Task: estimate the DFT (r2SCAN) result for Rh$_{2}$CdTe in P4/nmm.
Answer: formation enthalpy -0.24 eV/atom

Q: What does DFT (r2SCAN) give for ThPt in Cmcm?
A: The formation enthalpy is -1.31 eV/atom.

Task: estimate the DFT (r2SCAN) result for Ni$_{4}$Sb in C2/m.
Answer: formation enthalpy -0.05 eV/atom

Task: estimate the DFT (r2SCAN) result for K$_{5}$Na(IO$_{3}$)$_{6}$ in P1.
Answer: formation enthalpy -1.01 eV/atom

Q: What does DFT (r2SCAN) give for SnICl in P6$_{3}$mc?
A: The formation enthalpy is -0.80 eV/atom.

Q: What does r2SCAN+rVV10 give for Lu$_{3}$InTe$_{5}$ in P2$_{1}$/m?
A: The formation enthalpy is -1.31 eV/atom.

Q: What does DFT (LDA) give for V$_{3}$Cu$_{11}$Sb$_{2}$ in P4mm?
A: The formation enthalpy is 0.03 eV/atom.

Q: What does DFT (r2SCAN) give for ThPt$_{6}$B$_{2}$ in P-6m2?
A: The formation enthalpy is -0.69 eV/atom.